compound	space group	system	functional	remark	result
ordered Hf0.5Zr0.5O2	Pc, monoclinic	oxygen vacancy neighboring the hydrogen interstitial, 1Hf+2Zr-coordinated O site (mean 2.11 Å), net spin polarization 0 μB in the -1 charge state and 1 μB in the -2 charge state, -1 state taken in its metastable configuration	HISS	such values missed their lab check	reorganisation energy λ for q = -1, starting at the q = -2 equilibrium geometry 1.05 eV; Huang–Rhys factor in charge state -1, starting from the geometry of charge state -2 34; ħΩ (charge -1, -1/-2 configuration coordinate) 25 meV; reorganisation energy λ for q = -2, starting at the q = -1 equilibrium geometry 0.90 eV; Huang–Rhys factor in charge state -2, starting from the geometry of charge state -1 27; ħΩ (charge -2, -1/-2 configuration coordinate) 26 meV
SnSSe (Se-Sn-S from the bottom) on HfSe2 bilayer midway between AbC AcB and AbC BaC stacking	-	anion positions in capital letters, lowest plane first, strained to remove the lattice mismatch	rev-vdW-DF2	not checked against measurements; sensitive to the choice of valence shells	energy referenced to the AbC AcB stacking order 21.63 meV per unit cell; vertical separation between the closest atomic planes of neighboring layers 3.183 Å
slab model of the monoclinic ZrO2 (-111) surface (P21/c, free-standing, 6 cation layers)	-	with 2 H2O taken up on each face, doped with 1 Si for Zr per 44 Å² cell, dopants in the middle layers	PBEsol on r²SCAN+rVV10 geometries	not checked against measurements; sensitive to the arrangement of H	absolute change on doping in the vacuum-level difference between the two faces 0.41 eV
substrate-free film of 10 cation planes cut parallel to (110) from a halite-type ZnO crystal (Fm-3m)	-	2×2 supercell, 5 H2O adsorbed on each surface per 51 Å² cell	PBEsol on r²SCAN+rVV10 geometries	the same calculation in r2SCAN+rVV10 missed its lab check	surface formation energy (mean of both faces, relative to the crystal and free H2O at 0 K) -0.5 J/m^2; total-energy change on adsorption per H2O added to the pristine slab (negative if stabilizing) -1.353 eV
zincblende gallium(III) arsenide	-	antisite arsenic on the gallium sublattice neighboring a boron-for-gallium substitution, charge 0, Cs symmetry, local vibrational mode: the 2nd highest of 3	r²SCAN	-	harmonic frequency 500 cm^-1; ω_harm (64-site cell, 1 k-point) 511 cm^-1; mode wavenumber in the harmonic approximation (defect B as B-10 rather than B-11) 522 cm^-1
amorphous InGaZnO4 quenched at 3 K/ps	-	O atom (bonded to 2 Ga and 1 Zn; 3.39 Å from the defect) at interstitial H (charge +1; as a hydroxyl; nearest metals Ga at 2.2 Å, Zn at 2.4 Å, Zn at 2.4 Å, Zn at 2.5 Å and In at 2.7 Å)	r²SCAN	not checked against measurements; a learned potential made the glass; without the cell's charged background, about 0.2 eV higher per unit of positive charge; with the core hole its sign may differ	initial-state O 1s core-level shift (CLS) from the mean O binding energy in the defect-free film 0.41 eV; defect-induced initial-state shift in the O 1s binding energy of the same atom 0.31 eV
Ru(Me-amd)2(CO)2 adsorbed on Al-terminated RuAl(100) precovered with 1.9 CH3CH(CH2)CH3 per nm²	-	1.61 nm² cell, Me-amd: N,N'-dimethylacetamidinate	rev-vdW-DF2	-	shortest Ru–Al bond length between adsorbate and surface 3.06 Å; shortest N–Al bond length between adsorbate and surface 1.98 Å; shortest C–Al bond length between adsorbate and surface 2.04 Å; shortest O–Al bond length between adsorbate and surface 2.02 Å; r_max(Ru–N), adsorbate-internal bonds 2.12 Å; r_max(C–N), adsorbate-internal bonds 1.46 Å
Ru(0001) (clean)	-	band of the symmetric C-H stretch of CH3 bonded to Si (one mode per cell) at the reacting site after the step SiMe3* → SiMe2* + Me* (earlier: SiMe3(NMe2) dissociates at its bond to NMe2), cell area 1.0 nm²	r²SCAN+rVV10	the product may have lower forms	mean bond distance of the stretching bonds 1.095 Å; Cartesian interatomic force constant along the bond 29.9 eV/Å²
ordered Sc0.125Al0.875N	Cm, monoclinic	arsenic-for-aluminum substitution, ordered compound, not a random alloy, Wyckoff site 2a, 4 × N at d_avg = 1.91 Å	HSE06	a charge may not be stable; the host's gap may be too narrow	(2-/4-) CTL below the CBM 0.16 eV
amorphous Ga-Zn oxide (Ga:Zn = 1:1)	-	Zn atom (with a share of the trapped electrons; neighbours O at 1.92, 1.96 and 2.11 Å; nearest metal Ga at 2.42 Å; 2.41 Å from the defect) at interstitial H (charge -1; as a hydroxyl; nearest metals Zn at 2.4 Å, Zn at 2.5 Å, Ga at 2.6 Å, Ga at 2.7 Å and Zn at 2.7 Å)	r²SCAN ΔSCF	not checked against measurements; a learned potential made the glass; metals trap two of the electrons; includes a lasting rearrangement of the glass; without the cell's charged background, about 0.2 eV higher per unit of positive charge	Zn 2p core-level shift (CLS) from the mean Zn binding energy in the pristine film -0.39 eV
gaseous BMe2(SiMe3)	-	name: dimethyl(trimethylsilyl)borane	B2GP-PLYP-D3(BJ)//ωB97X-D3(BJ)	not checked against measurements	vertical ionization energy 8.82 eV; first adiabatic ionization energy 7.86 eV
the reaction CH3OH* → CH2OH* + H* on Ir(211) precovered with 1.8 CH2CHCH2 per nm²	-	1.09 nm² cell	harmonic transition-state theory on optB88-vdW//rev-vdW-DF2	the same calculation in rev-vdW-DF2 missed its lab check on clean surfaces' barriers	log10(k1/s⁻¹), forward step, T = 200 °C 7.2; log10(k1/s⁻¹), forward step, T = 300 °C 8.2; log10(k1/s⁻¹), forward step, T = 400 °C 8.8; log10 of the reverse rate constant in s⁻¹ at 300 °C, per site at unit coverages 2.0
single Sb atom adsorbed at an A-type, square-microfaceted step of Rh(111)	-	-	PBEsol	the same calculation in r2SCAN+rVV10 missed its lab check on barriers	migration barrier on the upper terrace, by hopping 0.214 eV; Ed for hopping along the lower side of the step edge 0.564 eV; Ea for step descent by hopping (initial state at the upper step edge) 0.579 eV; Ehrlich–Schwoebel barrier for hopping (step-descent saddle energy minus terrace saddle energy) 0.456 eV; exchange barrier for interlayer transport down the step, measured from the upper-edge site 0.676 eV; Ehrlich–Schwoebel barrier for exchange (step-descent saddle energy minus terrace saddle energy) 0.553 eV
ferroelectric o-phase (Pca21) ZrO2 (111) layer between two grounded Ru (0001) contacts	-	6 cation planes thick, hcp Ru strained to fit the film, abrupt single-domain model, polarization counted from cubic fluorite, with 1 O added for each outermost cation at its top interface, polarized toward the top interface	PBEsol on r²SCAN+rVV10 geometries	not checked against measurements; includes any change in the interface's reconstruction	energy of the oxidized interface relative to the stoichiometric one (uncorrected, referenced to O2 at 0 K) -2.53 eV per O added
bare monoclinic-phase HfO2 (-111) substrate	-	O atom (bonded to H and C, and to Hf of the surface; donating an H bond to O) of intact adsorbed CF3COOH, adsorbed at an areal density of 0.76/nm²	r²SCAN ΔSCF on r²SCAN+rVV10 geometries	not checked against measurements; at best metastable, as a reacted form is lower; a bond of the surface opens	O 1s core-electron binding energy shift (ΔCEBE) relative to the O with bonded neighbours H and C in CF3COOH vapour -3.29 eV; initial-state contribution to the O 1s core-level shift relative to O bonded to H and C in gaseous CF3COOH -1.05 eV; ΔE_final O 1s vs. O bonded to H and C in CF3COOH vapour -2.24 eV
Au(111) (clean surface)	-	adsorbed product of the step SiMe3(NMe2) → SiMe3* + NMe2*, adsorbed at an areal density of 0.86/nm²	r²SCAN on r²SCAN+rVV10 geometries	the real surface's full reconstruction is left out; the product may have lower forms	work function with the adsorbate present 4.28 eV